{"formula": "low-density amorphous InGaZnO4 (5.53 g/cm³)", "case": "O atom (bonded to 1 In and 2 Ga; 3.86 Å from the defect) at an O vacancy (charge +2; the missing O was bonded to 3 In and 1 Zn; nearest metals In at 2.2 Å, In at 2.4 Å, In at 2.8 Å, In at 3.3 Å and Zn at 3.5 Å)", "xc": "r²SCAN", "remark": "not checked against measurements; a learned potential made the glass; includes a lasting rearrangement of the glass; without the cell's charged background, about 0.2 eV higher per unit of positive charge; with the core hole its sign may differ", "initial-state contribution to the O 1s binding energy shift from the average over O atoms in the defect-free film [eV]": 1.07, "O 1s BE shift (initial state only, same atom, defective minus pristine) [eV]": 0.32}